Calculated properties

The C_Si-Sn_Si associate in α-quartz SiO2 (charge 0) was studied in r2SCAN, where its QTAIM charge of a single Si atom 4.6 Å away from the defect centre equals 3.22 e.